[HSE06] Si3N4 on the polar faces of GaN, N atom (bonded to 2 Si at 1.74 to 1.75 Å and 1 Ga at 1.92 Å; 3.0 Å from the defect's centre; 1.1 Å into the amorphous Si3N4 from the interface at the Ga face (0001) of GaN) at an N vacancy (charge 0; spin moment 1 μB; 1.4 Å into the GaN from the interface at the Ga face (0001) of GaN) in a stack (remark: one small model of the interface): intrinsic-atomic-orbital (IAO) charge of N (ground state) = -1.04 e